formula & space group & case & functional & remark & result \\
\hline
GaGeO3 & P-31m & -2.4% uniaxial strain along [11-20] & r2SCAN & - & c-axis length 5.882 Å; density ρ 5.136 g/cc; avg. NN distance r$_{NN}$ 1.812 Å; shortest O–neighbor distance in the first coordination shell 1.777 Å; maximum distance from O to its first-shell neighbors 1.980 Å; average transverse strain 0.723 % \\
Hf$_3$FeRh$_2$ & #123 & - & SevenNet-0 (machine-learned potential) & doubtful: it relaxed to a cell whose proportions differ from the given one's by over 8% & VRH shear modulus G 22.82 GPa; Hill-averaged Young's modulus 65.36 GPa; C$_{11}$ 174.9 GPa; C$_{12}$ 148.9 GPa; C$_{13}$ 149.8 GPa; C$_{33}$ 205.7 GPa \\
ZnAu2GeS4 & I-42m & - & HSE06 & - & theoretical smallest direct gap 0.701 eV; direction-averaged hole mass m$_h$ (harmonic mean) 0.253 m0 \\
Sr$_2$CaZr$_3$N$_6$ & #12 & - & r2SCAN & doubtful & effective mass of electrons 0.29 m0 \\
Mn$_5$Pt & #65 & - & PBEsol & doubtful & E$_{form}$ -0.1 eV/atom \\
HfRuCoP2 & I-4m2 & - & r2SCAN & - & electronic density of states near the Fermi level (within about 0.2 eV) 0.400 states/eV per atom; isotropically averaged Drude plasma energy 4.671 eV; intraband plasma energy for polarisation parallel to the basal plane 3.975 eV; unscreened plasma frequency along c 5.820 eV; product of resistivity and electron mean free path, averaged over directions 12.71 10⁻¹⁶ Ω m²; ab-plane ρ × λ 16.65 10⁻¹⁶ Ω m² \\
WMo$_2$STe$_4$Se & #8 & - & r2SCAN+rVV10 & - & density ρ 7.648 g/cc; avg. NN distance r$_{NN}$ 2.572 Å; a-axis length 17.78 Å; unit-cell edge length b 3.436 Å; c-axis length 7.344 Å; interaxial angle β in the conventional cell 105.1 deg \\
SrRu2S4O2 & C2 & +2% biaxial strain in the (001) plane & r2SCAN & - & maximum distance from Sr to its first-shell neighbors 2.477 Å; perpendicular strain ε$_⊥$ along the (001) normal -2.500 % \\